r2SCAN on HSE06 geometries predicts that a Si-on-Hf substitution next to a W-on-Hf substitution in HfO₄Zr (Pc) (polar orthorhombic phase, Hf and Zr in alternate (001) planes, charge -1, spin 3/2, about C1 symmetry, nucleus: O with 2 Zr at 2.00 to 2.14 Å and 1 W at 2.06 Å, 2.06 Å from the atom with the most spin) (remark: in a test radical the isotropic part was over 25% off the all-electron value) has a ¹⁷O Fermi contact term of -6.82 MHz and an A_dip(¹⁷O) (A∥ = A_iso + 2A_dip) of 1.74 MHz. DD-PBE0 on HSE06 geometries gives F on O's site next to a vacancy of Hf in HfSiO4 (I41/amd) (charge 0, spin 1/2, about C1 symmetry, nucleus: O with 1 Si at 1.69 Å and 1 Hf at 2.39 Å, with the most spin) (remark: this charge is never the stable one) a ¹⁷O Fermi contact term of -41.3 MHz, an A_dip(¹⁷O) (A∥ = A_iso + 2A_dip) of -133 MHz, a ¹⁷O CQ of -15.0 MHz and a Voronoi atomic spin population ρ of 0.902 electrons. DD-PBE0 on HSE06 geometries gives a Ge-on-Zr substitution next to a Ge-on-Zr substitution in baddeleyite (O₂Zr) (charge -1, spin 1/2, about C1 symmetry, nucleus: O with 1 Ge at 1.87 Å and 2 Zr at 2.09 to 2.11 Å, 1.87 Å from the atom with the most spin) (remark: this charge is never the stable one) a ¹⁷O Fermi contact term of -19.8 MHz, an A_dip(¹⁷O) (A∥ = A_iso + 2A_dip) of -9.98 MHz, a ¹⁷O CQ of -3.00 MHz and a Voronoi atomic spin population ρ of 0.058 electrons. r2SCAN on HSE06 geometries gives a Ge-on-Y substitution next to a native O interstitial in cubic O₃Y₂ (charge 0, spin 1/2, on the Y site with 6 O at a mean 2.28 Å, about C1 symmetry, nucleus: O with 3 Y at 2.17 to 2.44 Å and 1 O at 2.19 Å, part of the defect and with the most spin) (remark: this charge is never the stable one; in a test radical the isotropic part was over 25% off the all-electron value) a ¹⁷O Fermi contact term of -91.0 MHz and an A_dip(¹⁷O) (A∥ = A_iso + 2A_dip) of -114 MHz. r2SCAN on HSE06 geometries gives Hf on Al's site next to a vacancy of O in α-Al2O3 (R-3c) (charge -2, spin 1/2, about C1 symmetry, nucleus: O with 4 Al at 1.88 to 1.93 Å, 3.38 Å from the atom with the most spin) (remark: in a test radical the isotropic part was over 25% off the all-electron value) a ¹⁷O Fermi contact term of -33.8 MHz and an A_dip(¹⁷O) (A∥ = A_iso + 2A_dip) of -3.26 MHz. PBEsol on HSE06 geometries gives a Fe-on-La substitution in A-type La₂O₃ (charge +3, spin 2, about C1 symmetry, nucleus: O with 1 Fe at 1.71 Å and 3 La at 2.47 to 2.50 Å, 1.71 Å from the atom with the most spin) (remark: this charge is never the stable one; a lower, rearranged state exists; not a gapped ground state in this method) a ¹⁷O Fermi contact term of -3.08 MHz, an A_dip(¹⁷O) (A∥ = A_iso + 2A_dip) of 4.65 MHz, a ¹⁷O CQ of -6.97 MHz and a Voronoi atomic spin population ρ of 0.117 electrons. DD-PBE0 on HSE06 geometries gives a Tc-on-Ge substitution in rutile GeO₂ (charge -1, spin 1, about D2h symmetry, nucleus: O with 3 Ge at 1.87 to 1.92 Å, 3.94 Å from the atom with the most spin, mean of 8 alike) a ¹⁷O Fermi contact term of -1.30 MHz, an A_dip(¹⁷O) (A∥ = A_iso + 2A_dip) of -0.26 MHz, a ¹⁷O CQ of 7.96 MHz and a Voronoi atomic spin population ρ of 0.002 electrons. hybrid DFT (HSE06) predicts that a Fe-on-Ga substitution next to a S-on-O substitution in β-Ga₂O₃ (charge 0, spin 5/2, on the O site with 3 Ga at a mean 1.91 Å and the Ga site with 6 O at a mean 2.00 Å, about C1 symmetry, nucleus: O with 3 Ga at 1.88 to 2.10 Å and 1 Fe at 2.10 Å, 2.1 Å from the atom with the most spin) has a ¹⁷O Fermi contact term of -10.4 MHz, an A_dip(¹⁷O) (A∥ = A_iso + 2A_dip) of -3.15 MHz, a ¹⁷O CQ of -2.74 MHz, an asymmetry parameter of the electric-field-gradient (EFG) tensor of 0.64, a Voronoi atomic spin population ρ of 0.085 electrons and a PAW-sphere s spin population of the atom of 0.006 electrons.